Computed values

CsSrCu2Cl6 in P-1 by r2SCAN+U+rVV10 → μ_0M 0.044 T
La3Cu2AgIn3 in P-62m by r²SCAN → plasma frequency ω_p 2.50 eV, RMS Fermi velocity 3.00 ×10⁵ m/s, interconnect figure of merit ρλ 25.8 ×10⁻¹⁶ Ω m², plasma frequency along the direction where it is lowest 2.15 eV, maximum Drude plasma frequency 3.09 eV, electrical resistivity times electron mean free path (ρ·λ) for transport along the best axis 16.6 ×10⁻¹⁶ Ω m²